Calculated properties

hexagonal Ni7Fe2 (space group No. 189), Co atom occupying a Fe lattice site (Co_Fe), 1 out of 6 by DFT-PBEsol => average DOS within approximately ±0.4 eV of the Fermi level 1.107 states/eV per atom, spin polarisation of the electronic states near the Fermi level -54.63 %, net μ_spin per cell 28.07 μB, maximum local spin moment 2.697 μB
tetragonal SnZn2Ru4Ge (space group No. 123), Mg atom occupying a Sn lattice site (Mg_Sn), 1 out of 4 by PBEsol+DMFT => largest long-lived d-shell local moment in the paramagnetic state 0.210 μB, largest unscreened (instantaneous) d-shell local moment 1.444 μB
Sc2Ni6Si, (100) film, about 8 Å thick (on the ordered crystal's own axes) by vdW-DF-cx => average DOS within approximately ±0.2 eV of the Fermi level 0.665 states/eV per atom
rhombohedral AlV2N (space group No. 166) by DFT-HSE06 => average DOS within approximately ±0.4 eV of the Fermi level 0.638 states/eV per atom